{"compound": "Sn2BiSbS5", "space_group": "No. 160", "method": "rVV10", "bulk modulus B0 [GPa]": 37}